DFT results

C16H10ZnN4O2 (P-1, #2) (under 6 GPa) was studied in HSE06+D3, where its computed energy band gap equals 3.07 eV.

CdAu2SiS2Se2 (Fmm2, #42) was studied in GGA-PBEsol, where its computed energy band gap equals 0.00 eV.

Within mBJ, Al2YInN4 (P3m1, #156) ((0001) biaxial strain, ε = +1.5%) is found to have a computed energy band gap of 2.38 eV.

RhPbRbF6 (F-43m, #216) (at the lattice parameters of RbBaRhF6) was studied in HSE, where its computed energy band gap equals 3.85 eV.

Ti4AlN4 (I4/m) was studied in GGA-PBEsol, where its computed energy band gap equals 0.00 eV.

CdHfF6 (R-3) was studied in HSE, where its computed energy band gap equals 8.07 eV.

Within HSE12s, ordered MgSnP0.5As1.5 (Cc, #9) is found to have a computed energy band gap of 0.24 eV.

PbZnLa (P63mc, #186) was studied in HSE, where its computed energy band gap equals 0.00 eV.

Within DD-r2SCANH, Mo2AgAlO8 (P-3m1, #164) (at the lattice parameters of ScAgMo2O8) is found to have a computed energy band gap of 6.47 eV.

In4AgTa5 (P4/mmm, #123) (under 4 GPa) was studied in DFT-LDA, where its computed energy band gap equals 0.00 eV.

Mg2PbSe2Te (Immm, #71) (+2.25% axial strain in the [001] direction) was studied in B3PW91, where its computed energy band gap equals 1.42 eV.

Within DD-r2SCANH, C4H10Se (P1, #1) is found to have a computed energy band gap of 6.57 eV.